Simulation summary

* Sr2Sb2O2Se3 (C2/m): DFT-PBE enthalpy of formation -1.51 eV per atom
* NaBSe2 (I-4): r2SCAN+rVV10 enthalpy of formation -0.58 eV per atom
* BaLuO2Cl (Cmcm): DFT-HSE06 enthalpy of formation -3.14 eV per atom
* UTa2Nb2 intermetallic (R-3m): DFT-r2SCAN enthalpy of formation 0.09 eV per atom